Calculated properties

the reaction Ti(CH3)2Cp2* → Ti(CH3)Cp2* + CH3* on Si-terminated C54-TiSi2(111) was studied in harmonic transition-state theory on RPBE//rev-vdW-DF2 (remark: the barrier may be too low, as DFT didn't follow the whole path), where its log10 kb (s⁻¹ per site, unit coverages) at 300 °C equals 7.2 and its base-10 logarithm of the reactive sticking coefficient at 300 °C equals -9.7.
the reaction of adsorbed HF with adsorbed O to form adsorbed OH and adsorbed F on molybdenum (111) was studied in harmonic transition-state theory on RPBE//rev-vdW-DF2 (remark: a lower minimum than the products' lies just after the saddle), where its log10 kb (s⁻¹ per site, unit coverages) at 300 °C equals 1.5.
CH3NC(CH3)NCH(ads) → CH3NC(CH3)N(ads) + CH(ads) on RuAl(100) with Al termination was studied in harmonic transition-state theory on rev-vdW-DF2 (remark: this method missed its lab check on barriers; the program warned about an electronic state), where its log10 kb (s⁻¹ per site, unit coverages) at 300 °C equals 1.5.
Within harmonic transition-state theory on rev-vdW-DF2, Ti(N(CH3)2)2Cl2* + AlI2* → Ti(N(CH3)2)2Cl* + AlClI2* on the Al-terminated γ-TiAl(110) surface (remark: this method missed its lab check on barriers) is found to have a log10 kb (s⁻¹ per site, unit coverages) at 300 °C of 9.3.
the reaction Co(tmeda)Cl2* → CoCl2* + tmeda* on Co(0001) (tmeda: tetramethylethylenediamine) was studied in harmonic transition-state theory on rev-vdW-DF2 (remark: this method missed its lab check on barriers; a lower path, on which other bonds change too, may exist; the barrier may be far too high, as the path may not begin at the reactant's lowest pose; it probably has a faster way to split; only an estimate, as no saddle converged), where its log10 kb (s⁻¹ per site, unit coverages) at 300 °C equals 0.1 and its base-10 logarithm of the reactive sticking coefficient at 300 °C equals 0.0.
Within harmonic transition-state theory on RPBE//rev-vdW-DF2, the dissociation of adsorbed O3 into adsorbed O2 and O on Ru(0001) at an EtCp precoverage of 1.3 nm⁻² (1.59 nm² cell) (remark: an adsorbed state may be short-lived; only a state on top of the layer, and a chemisorbed one may have been missed; no saddle, as the path falls straight to the products; may be too fast, as any rise to the separated fragments isn't counted; a reactant or product has no intact minimum; further bonds break past the saddle) is found to have a log10 kb (s⁻¹ per site, unit coverages) at 300 °C of -3.5.
the dissociation of adsorbed CH2NH into adsorbed CH2 and NH on the Si-terminated (112) surface of tetragonal WSi2 was studied in harmonic transition-state theory on rev-vdW-DF2 (remark: this method missed its lab check on barriers; the surface itself rearranges), where its log10 kb (s⁻¹ per site, unit coverages) at 300 °C equals -3.2.
Within harmonic transition-state theory on RPBE//rev-vdW-DF2, the elementary step Al(CH3CH(CH2)CH3)3* + RhF6* → Al(CH3CH(CH2)CH3)3F* + RhF5* on RhAl(110) with mixed Al/Rh termination (remark: no saddle, as the path falls straight to the products; further bonds break past the saddle) is found to have a log10 kb (s⁻¹ per site, unit coverages) at 300 °C of -21.4.
Within harmonic transition-state theory on optB88-vdW//rev-vdW-DF2, the reaction Pt(CH3)(Cp)* → Pt(CH3)* + (Cp)* on Si-terminated PtSi(011) (axes b < a < c) (remark: the same calculation in rev-vdW-DF2 missed its lab check on barriers) is found to have a log10 kb (s⁻¹ per site, unit coverages) at 300 °C of 7.3.
Within harmonic transition-state theory on RPBE//rev-vdW-DF2, the reaction Ti(N(CH3)2)3(Cp)* → Ti(N(CH3)2)3* + (Cp)* on Al-terminated Al3Ti(110) (remark: the barrier may be too low, as DFT didn't follow the whole path; DFT didn't follow the whole path) is found to have a log10 kb (s⁻¹ per site, unit coverages) at 300 °C of -3.8 and a base-10 logarithm of the reactive sticking coefficient at 300 °C of -22.9.
Within harmonic transition-state theory on r2SCAN+rVV10//rev-vdW-DF2, SiF2I* → SiFI* + F* on the Si-terminated (10-11) surface of hexagonal MoSi2 (remark: the same calculation in rev-vdW-DF2 missed its lab check on barriers; the surface itself rearranges) is found to have a log10 kb (s⁻¹ per site, unit coverages) at 300 °C of 9.8.
the reaction chain-C6* → 2 CCC* on Al-terminated θ-CuAl2(001) (chain-C6: a chain of bare carbon atoms) was studied in harmonic transition-state theory on rev-vdW-DF2 (remark: this method missed its lab check on barriers; the surface itself rearranges; a much lower path may exist), where its log10 kb (s⁻¹ per site, unit coverages) at 300 °C equals 2.8.
Within harmonic transition-state theory on rev-vdW-DF2, the conversion of Al(N(CH3)2)3 and Ta(CH3)3Cl2 into Al(N(CH3)2)3Cl and Ta(CH3)3Cl (all adsorbed) on the aluminum-terminated (110) face of Al3Ta (remark: this method missed its lab check on barriers) is found to have a log10 kb (s⁻¹ per site, unit coverages) at 300 °C of -3.4.
Within harmonic transition-state theory on RPBE//rev-vdW-DF2, N2O(ads) → N2(ads) + O(ads) on the Ni(111) surface is found to have a log10 kb (s⁻¹ per site, unit coverages) at 300 °C of -14.7 and a base-10 logarithm of the reactive sticking coefficient at 300 °C of -8.7.
Within harmonic transition-state theory on optB88-vdW//rev-vdW-DF2, the reaction SiH3OC(CH3)(CHC(CH3)(O))* → SiH2OC(CH3)(CHC(CH3)(O))* + H* on Si-terminated CoSi2(111) (remark: the same calculation in rev-vdW-DF2 missed its lab check on barriers; the saddle is mainly another motion than the bond's breaking) is found to have a log10 kb (s⁻¹ per site, unit coverages) at 300 °C of 3.2 and a base-10 logarithm of the reactive sticking coefficient at 300 °C of 0.0.
the reaction SiI2* → SiI* + I* on Si-terminated IrSi(011) (axes b < a < c) was studied in harmonic transition-state theory on rev-vdW-DF2 (remark: this method missed its lab check on barriers; an adsorbate has partly split), where its log10 kb (s⁻¹ per site, unit coverages) at 300 °C equals 10.2.
the reaction Mo((CH3)3CNH)(NH)* + H* → Mo(NH)* + (CH3)3CNH2* on Mo/N-terminated β-Mo2N(001) was studied in harmonic transition-state theory on rev-vdW-DF2 (remark: this method missed its lab check on barriers; the program warned about an electronic state; only an estimate, as no saddle converged), where its log10 kb (s⁻¹ per site, unit coverages) at 300 °C equals 4.9.
Within harmonic transition-state theory on RPBE//rev-vdW-DF2, CO* dissociation to C* and O* on the Ni/Si termination of NiSi(111) (remark: the surface itself rearranges) is found to have a log10 kb (s⁻¹ per site, unit coverages) at 300 °C of -4.8.
the elementary step AlH(CH3)2Cl* + CoCl* → AlH(CH3)Cl* + Co(CH3)Cl* on Al/Co-terminated CoAl(110) was studied in harmonic transition-state theory on optB88-vdW//rev-vdW-DF2 (remark: the same calculation in rev-vdW-DF2 missed its lab check on barriers; only an estimate, as no saddle converged; further bonds break past the saddle), where its log10 kb (s⁻¹ per site, unit coverages) at 300 °C equals 4.6.
Within harmonic transition-state theory on r2SCAN+rVV10//rev-vdW-DF2, MoO2Cl2* + Si* → MoO2Cl* + SiCl* on Si-terminated Mo5Si3(110) (remark: the same calculation in rev-vdW-DF2 missed its lab check on barriers) is found to have a log10 kb (s⁻¹ per site, unit coverages) at 300 °C of 2.0.
the decomposition of adsorbed SiHI2 to adsorbed SiHI and adsorbed I on silicon-terminated TiSi(210) (indexed with b < c < a) was studied in harmonic transition-state theory on RPBE//rev-vdW-DF2 (remark: the path may not begin at the reactant's pose), where its log10 kb (s⁻¹ per site, unit coverages) at 300 °C equals 12.1.
Within harmonic transition-state theory on optB88-vdW//rev-vdW-DF2, the conversion of adsorbed CH3OH and adsorbed oxygen into adsorbed CH3O and adsorbed OH on W(110) (remark: the same calculation in rev-vdW-DF2 missed its lab check on barriers) is found to have a log10 kb (s⁻¹ per site, unit coverages) at 300 °C of 9.2.
Within harmonic transition-state theory on rev-vdW-DF2, the reaction SiH3* → SiH2* + H* on Sc/Si-terminated ScSi(010) (axes c < a < b) (remark: this method missed its lab check on barriers; the program warned about an electronic state) is found to have a log10 kb (s⁻¹ per site, unit coverages) at 300 °C of 9.1.
Within harmonic transition-state theory on RPBE//rev-vdW-DF2, the reaction SiBr3Cl* → SiBr2Cl* + Br* on Si-terminated ZrSi2(021) (axes c < a < b) is found to have a log10 kb (s⁻¹ per site, unit coverages) at 300 °C of -2.3 and a base-10 logarithm of the reactive sticking coefficient at 300 °C of -10.6.